Simulation summary

PBEsol predicts that a neutral Rh-on-Pu antisite in PuRhGa in P31m (supercell size: 27 atoms, reference: pure elements) (remark: not the ground state) has an E_form of 1.34 eV.
HSE06 predicts that Y8Ge5S in I-4 has a DOS within ~0.4 eV of EF of 0.613 states/eV per atom.
HSEsol gives a (100)-oriented surface of Ti5WGe2Si2 in Cmmm (7.1 Å thick film) an E_vac − EF of 3.93 eV.
DD-PBE0 predicts that ordered Sr0.75Ca0.25O in Pm-3m has a theoretical largest gap near EF of 5.909 eV and a theoretical energy of the lowest unoccupied state relative to the highest occupied state of 5.909 eV.